r²SCAN+rVV10 gives wurtzite-type Al0.67Sc0.33N with boron substituted on 16.7% of the cation sites ((0001) film, -2% biaxial strain, one Al24Sc16B8N48 SQS) (remark: this method missed its lab check) an optical permittivity perpendicular to c of 5.31 and an optical permittivity along c of 5.36.
r²SCAN+rVV10 gives wurtzite AlN with Zn on 16.7% of the cation sites and Ti on 16.7% of the cation sites ((0001) film at +1% biaxial strain, one quasi-random Al32Zn8Ti8N48 cell) (remark: this method missed its lab check) an optical permittivity perpendicular to c of 5.30 and an optical permittivity along c of 5.62.